Relaxed structures from a DFT study of the aqueous cleavage of the Sn-O bond of Sn(CH3)(OH)2-OSn(OH)2CH3 (a cluster model of a tin-oxo resist) by F⁻; 3 further explicit waters

They can include metastable forms and fragments. Learned potentials proposed many of the starting structures.

The products' complex (2 C, 1 F, 16 H, 8 O and 2 Sn atoms, charge -1, singlet), relaxed in B3LYP-D4 in a continuum of water:
29
pbc="F F F"
C -3.02 -2.829 0.93
Sn -1.666 -1.617 -0.177
O -2.402 -1.92 -2.079
O 0.223 -2.208 -0.644
O -1.854 0.378 -0.321
Sn 1.786 1.433 0.119
C 3.611 2.446 0.553
O 1.754 0.014 -1.303
O -0.003 1.996 0.918
F 1.26 2.787 -1.435
O 1.707 0.001 1.67
O -1.029 1.784 -2.561
O -0.532 -1.226 1.823
H -3.421 -2.233 1.761
H -3.828 -3.155 0.263
H -2.468 -3.695 1.32
H -1.953 -1.354 -2.725
H 0.21 -2.663 -1.501
H 4.138 2.64 -0.391
H 3.37 3.395 1.052
H 4.22 1.814 1.212
H -1.362 1.233 -1.813
H -0.295 2.813 0.485
H -1.223 0.877 0.255
H 2.423 -0.647 1.589
H 0.371 -0.735 1.757
H -0.198 2.172 -2.211
H -1.063 -0.723 2.46
H 1.244 -0.778 -1.006

The reactants' complex (2 C, 1 F, 16 H, 8 O and 2 Sn atoms, charge -1, singlet), relaxed in B3LYP-D4 in a continuum of water:
29
pbc="F F F"
C -2.792 0.725 -1.764
Sn -1.937 0.3 0.155
O -2.73 -1.564 0.544
O -0.611 2.132 0.109
O -0.182 -0.687 -0.698
Sn 1.985 -0.624 -0.405
C 2.369 -2.162 -1.833
O 1.48 -1.131 1.511
O 1.663 1.323 -0.913
F -0.148 2.404 2.569
O -0.801 0.044 2.067
O 3.886 -0.027 0.187
O -3.226 1.401 1.335
H -2.026 1.189 -2.401
H -3.643 1.41 -1.641
H -3.132 -0.216 -2.217
H -2.466 -1.879 1.422
H 0.277 1.901 -0.305
H 1.541 -2.884 -1.813
H 2.443 -1.696 -2.826
H 3.318 -2.649 -1.572
H 2.214 -0.948 2.119
H 2.448 1.859 -0.72
H -0.524 0.973 2.393
H 0.066 -0.443 1.909
H 4.443 -0.797 0.376
H -0.456 -1.586 -0.938
H -0.396 2.374 1.072
H -3.063 1.258 2.279
